compound	space group	system	method	substitution energy E_sub [eV]
Be12Pd	I4/mmm	Ni substituting for Pd, 1 in 4	HSE06	1.1